Computed values

FeO8Tc2 in No. 12 was studied in r2SCAN+rVV10, where its V/N equals 14.2 Å3/atom.
Within PBE, YNiAl2 in Cmcm is found to have a V/N of 17.9 Å3/atom.